BaPdBiSb (Cmcm) by DFT (PBEsol) → volumetric mass density 8.33 g/cm3, Fermi-level density of states 0.33 per eV per atom
cesium lead triiodide (P6₃/mmc) by r²SCAN, of the electrons alone → linear birefringence 0.076, refractive index (RI) 2.051 [observed: CsPbI3 (phase not stated): refractive index = 2.46 (at 435 nm)]